amorphous InGaZnO4 of low density (5.24 g/cm³), O atom (bonded to 1 Ga and 2 Zn at 1.81 to 1.93 Å), defect-free, quenched sample 1 by r2SCAN meta-GGA (remark: such values missed their lab check; a learned potential made the glass) -> C_Q(¹⁷O) 5.86 MHz, electric field gradient asymmetry parameter 0.50
adsorbate-free Ge(001)-(2×1) strained biaxially by −3.0% in the surface plane, reaction Ge2H6(g) → GeH3* + GeH3* (dissociative adsorption; the two halves go to facing atoms of two dimer rows) at whichever two nearby dimer atoms give the lowest path (bare Ge and bare Ge), 2.41 nm² simulation cell by r2SCAN+rVV10 -> product r(Ge–Ge), min of 2 new bonds 2.42 Å, product Ge-Ge bond distance (longer of the two bonds formed) 2.42 Å
Na-for-Cu substitution in amorphous Cu50Ta50, averaged over sites by r2SCAN meta-GGA (remark: a learned potential made the glass) -> Q_B(Na) 0.71 e, V_Bader(Na) 6.8 Å3, Na magnetic moment 0.0 Bohr magnetons, nearest-neighbor distance of Na 2.50 Å
gaseous SiI(NMe2)2⁺, cation of: bis(dimethylamido)iodosilicon by ωB97M-V//ωB97X-D3(BJ) -> multiplicity of the most stable spin state 1
the reaction W(CH3)6* + H* → W(CH3)5* + CH4* on Si-terminated tetragonal WSi2(112) by rev-vdW-DF2 -> r(W···C) of the scissile bond in the transition structure 2.47 Å, length of the forming C-H bond in the transition state 1.59 Å, ν_imag of the transition state (magnitude, slab frozen) 1110 cm^-1, Bader charge on the adsorbate in the transition state (net) -0.26 e, ZPE correction to the forward barrier -0.04 eV
short-circuited ZrB2/wz-Al0.75Sc0.25N/ZrB2 heterostructure (B-terminated electrodes, all layers (0001)-oriented), 8 cation planes thick, ordered alloy with zigzag chains of the rarer cation, AlB2-type ZrB2 strained to fit the film, abrupt single-domain model, planes counted from the interface that the polarization points away from by r2SCAN+rVV10 (remark: not checked against measurements) -> out-of-plane polar shift between the cation and anion sublattices at cation layer 7 0.57 Å, out-of-plane polar shift between the cation and anion sublattices at cation layer 8 0.59 Å
gaseous 1,3-cyclohexadiene (chd), C atom (bonded to 2 H and 2 C; one of 2 alike), single molecule in vacuum by r2SCAN on r2SCAN+rVV10 geometries -> net Bader charge of the carbon atom in the ground state 0.06 e, Bader charge on core-ionised C, counting the hole's positive charge -1.06 e
bare TiN(100) surface, MoOF4 adsorbed on a full inhibitor layer of acetic acid (bound by AcOH → C2H3O2* + ½ H2; 5.6 per nm²), less one molecule per cell,, at a gas pressure of 10 Pa, in a 1.78 nm² simulation cell by transition-state theory on optB88-vdW//r2SCAN+rVV10 (remark: not checked against measurements; with estimated vibrations) -> log10(θ) at adsorption-desorption equilibrium for the intact molecule, 400 °C, reactions ignored 0.0
clean (110) facet of Mo, reaction MoCl5 → MoCl5* (between the inhibitors) at a full inhibitor layer of butanethiol (bound by BuSH → C4H9S* + ½ H2; 5.9 per nm²), less one molecule per cell,, at a gas pressure of 10 Pa, in a 1.54 nm² simulation cell by transition-state theory on r2SCAN+rVV10 (remark: not checked against measurements; from a constrained structure, not a true saddle; the adsorbed precursor is ionized, so this holds only at about one per cell; the inhibitors move aside, over an unknown barrier; the top may be a constrained point on the way into the layer; with estimated vibrations) -> base-10 logarithm of the per-site net rate in s⁻¹ at 250 °C, assuming no competing reactions 4.1, base-10 logarithm of the per-site net rate in s⁻¹ at 400 °C, assuming no competing reactions 4.1, base-10 logarithm of the per-site net rate in s⁻¹ at 550 °C, assuming no competing reactions 4.0
monoclinic HfO2(-111) hydroxylated to 2.3 bridged and 2.3 terminal OH groups/nm², surface Hf atom (bonded to 6 O, and to I of the adsorbate; 1.5 Å below the adsorbate-free surface's top heavy atom) beside reacted HI (split into I (on Hf) and H (on O)), adsorbed at an areal density of 0.76/nm² by PBEsol ΔSCF on r2SCAN+rVV10 geometries (remark: its lab check passed, but had no case like this; other products may be lower; less sure for a transition metal in a compound) -> Hf 4f7/2 binding energy shift relative to the substrate peak 0.02 eV
gaseous GaCl2, name: gallium dichloride by binary-encounter-Bethe (BEB) theory on Hartree-Fock orbitals with an ωB97M-V threshold (remark: not checked against measurements) -> total EI cross section (10 eV) 0.0611 Å², total EI cross section (12 eV) 0.246 Å², total EI cross section (15 eV) 1.31 Å², total EI cross section (20 eV) 3.61 Å², total EI cross section (30 eV) 6.44 Å², total EI cross section (50 eV) 8.65 Å²
wurtzite-type GaN with calcium substituted on 12.5% and zirconium on 12.5% of the cation sites, unstressed, one Ga36Ca6Zr6N48 SQS, uniform polarity inversion across the flat-layer hexagonal state by DFT-LDA (remark: not checked against measurements) -> polarization switching barrier 259.4 meV per formula unit, E_reversed − E_initial (dopants fixed in place) -2.9 meV per formula unit, half of the polarisation reversal 2P_s along the c-axis 119.6 μC/cm2